Within DFT (LDA), orthorhombic antipolar ZrO2 (space group No. 61, Pbca) containing germanium on 6.25% of its cation sites (polar-phase (001) in-plane lattice, ε_∥ = +1%, this phase in its lowest-energy epitaxial orientation, single quasirandom Zr30Ge2O64 supercell) (remark: not checked against measurements) is found to have a ΔE vs. polar Pca21 film of 15.4 meV per formula unit.
t-HfO2:Al (P42/nmc) with 6.25% Al on the cation sublattice and 1.56% charge-compensating V_O on the O sublattice (polar-phase (001) in-plane lattice, ε_∥ = -2%, this phase in its lowest-energy epitaxial orientation, single quasirandom Hf30Al2O63 supercell) was studied in HSE06 on r2SCAN+rVV10 geometries (remark: the same calculation in r2SCAN+rVV10 missed its lab check; the tetragonal cell is distorted, and is tetragonal only on average), where its ΔE vs. polar Pca21 film equals 5.1 meV per formula unit.
Within DFT (LDA), Hf0.5Zr0.5O2:La (Pca2₁, 6.25% cation-site substitution, 1.56% of O sites vacant for charge balance) (polar-phase (111) in-plane lattice, ε_∥ = -1%, this phase in its lowest-energy epitaxial orientation, single quasirandom Hf15Zr15La2O63 supercell) (remark: not checked against measurements) is found to have a ΔE vs. polar Pca21 film of 0.0 meV per formula unit.
Within DFT (LDA), t-Hf0.5Zr0.5O2:Sc (P42/nmc) with 6.25% Sc on the cation sublattice and 1.56% charge-compensating V_O on the O sublattice (polar-phase (111) in-plane lattice, ε_∥ = +1%, this phase in its lowest-energy epitaxial orientation, single quasirandom Hf15Zr15Sc2O63 supercell) (remark: the same calculation in r2SCAN+rVV10 missed its lab check) is found to have a ΔE vs. polar Pca21 film of 22.5 meV per formula unit.